Simulation summary

Task: estimate the r2SCAN+U result for the (01-1) surface of Mn(PO4)F (space group P-1) (ending in half a plane of O over P, half a plane of O and 2 O).
Answer: outward relaxation of surface O atoms relative to the slab center 0.06 Å

Q: What does r²SCAN give for orthorhombic BaNb2O6 (0 1 0) (space group C2221) (top layer 4 O, then 2 O)?
A: The occupied surface-state energy relative to the VBM is 0.80 eV and the mean in-plane tensile surface stress is 2.2 N/m.

Task: estimate the r²SCAN result for the (010) surface of LiIrB (space group Fddd) (ending in half a plane of Li over B).
Answer: mean in-plane tensile surface stress 2.1 N/m

Q: What does r2SCAN+rVV10 with HSE06 band edges give for a P substitutional on S in Ag3TaS4 (space group P-43m)?
A: The number of unpaired electrons in the 0 charge state is 1 and the number of unpaired electrons in the -1 charge state is 0.00.

Task: estimate the r2SCAN with HSE06 band edges result for interstitial La in La3InO6 (space group Cmc21) (in the growth that favours it most) (remark: further charges may be stable).
Answer: formation energy E_f of the defect with charge +3 for a Fermi level at the top of the valence band -4.69 eV, formation energy E_f of the defect with charge +2 for a Fermi level at the top of the valence band -1.49 eV and formation energy E_f of the defect with charge +1 for a Fermi level at the top of the valence band 1.14 eV

Q: What does r2SCAN with HSE06 band edges give for a Mg substitutional on Ga in ordered In1.75Ga0.25O3 (space group C2/c) (remark: further charges may be stable)?
A: The emission linewidth at 300 K for electron capture by the 0 charge state is 0.59 eV.

Q: What does r²SCAN give for the complex formed by a Nb substitutional on W and a W monovacancy in tungstenite (WS2) (space group P63/mmc)?
A: The E_bind (Nb_{W}¹⁻ + V_{W}⁰ -> (Nb_{W}-V_{W})¹⁻, positive = bound) is 0.21 eV and the E_bind (Nb_{W}¹⁻ + V_{W}¹⁻ -> (Nb_{W}-V_{W})²⁻, positive = bound) is -0.21 eV.

Q: What does r2SCAN+rVV10 give for Hg2SnS2Br2 (1 0 0) (space group P21/c) (top layer Br, then Hg, from the bulk band edges)?
A: The conduction band minimum below the vacuum level is 4.03 eV.